DFT results

Q: What does HSE06 give for a nitrogen–vacancy defect pair (N_O–Vac_Y) in C-type yttrium oxide (defect charge -1, S = 1/2, Y position (6 × O, d_avg = 2.28 Å), ~C1 point symmetry) (remark: this charge is never the stable one)?
A: The summed spin population Σρ(N) is 0.73 electrons, the summed spin population Σρ(O) is 0.25 electrons and the summed spin population Σρ(Y) is 0.02 electrons.

Q: What does PBEsol on HSE06 geometries give for silicon-site niobium in beta-silicon nitride in P6₃/m, #176 (q = 0, S = 1/2, approximate Cs symmetry)?
A: The summed spin population Σρ(N) is 0.23 electrons, the summed spin population Σρ(Nb) is 0.64 electrons and the summed spin population Σρ(Si) is 0.12 electrons.